Computed values

compound	symmetry	system	functional	remark	result	expt.
Ba2O9SrTi3	No. 6	neutral O vacancy (site 1 of 9), supercell size: 30 atoms	r2SCAN meta-GGA	doubtful: the moment doesn't fit the electron count, so bands are partly filled on this k-mesh	total spin moment ms of the cell 1.628 Bohr magnetons; maximum local spin moment 0.200 Bohr magnetons	-
AlB3P2Sb2	No. 35	Si atom occupying a P lattice site, 1 out of 8	MACE-MPA-0 (machine-learned potential)	-	substitutional energy 0.82 eV	-
wurtzite gallium(III) arsenide	-	(10-10) facet, t_film = 3.5 Å	PET-MAD-S 1.6 (machine-learned potential)	-	surface energy γ 0.49 J/m²	GaAs (zinc-blende, F-43m): surface energy = 0.86 J/m² ((110) face)
Al3Au3Ni2	No. 99	(110) facet, t_film = 11.5 Å	r2SCAN meta-GGA	-	N(E) within ~0.2 eV of EF 0.410 states/eV per atom	-
MoTe4W	No. 51	2D sheet, 1-layer-thick film	vdW-DF	-	hole effective mass mh* harmonically averaged over directions 0.560 m0	-
ruthenium metal	-	slab model of the (0001) surface, ca. 8 Å thick, outermost ruthenium exchanged for cobalt	GGA-PBEsol	-	net magnetic moment μ 0.85 Bohr magnetons per atom	-
AlRu3Ti2	No. 164	-	GGA-PBEsol	-	product of resistivity and electron mean free path along the c direction 11.43 10⁻¹⁶ Ω m²; formation energy referenced to the Pm-3m phases of RuAl and RuTi -57.95 meV per atom	-
nickel disilicide	No. 225	-	GGA-PBE	doubtful: it includes the strain energy of another functional's geometry	formation energy per atom -0.31 eV/atom	formation enthalpy = -87 kJ/mol